Computed values

## NbW2MoS8 (No. 156)
optB86b-vdW results
enthalpy of formation: -1.04 eV/atom

## orthorhombic calcium titanate (No. 62)
PBEsol results
remark: without LO-TO splitting
highest Γ-point phonon frequency: 792 cm-1